α-cristobalite SiO2(101) with 4.9 single silanols per nm², etch step (*O)3SiBr + HCl(g) → (*O)3SiCl + HBr(g) (HCl replacing Br), 1.63 nm² cell by r2SCAN+rVV10 -> length of the new silicon–chlorine bond in the reaction product 2.04 Å
Si(100)-(2×1):H with one H on each dimer atom, etch step (*Si)2(*SiH)SiH + Cl2(g) → (*Si)2(*SiH)SiCl + HCl(g) (Cl2 replacing H), surface area of 1.18 nm² per cell by r2SCAN+rVV10 -> r(Si–Cl) for the newly formed bond, product 2.08 Å